* Pmn21 Cu2ZnSiS4(010) on I-42d AgAlTe2(103): r2SCAN+rVV10 work of separation 0.25 J/m2, minimum atom–atom distance between film and substrate 2.58 Å, dipole potential step across the interface -0.18 eV
* TiSi₂(111) [Fddd] deposited on CaPdF₆(011̄2): r2SCAN+rVV10 minimum atom–atom distance between film and substrate 1.60 Å, dipole potential step across the interface -2.51 eV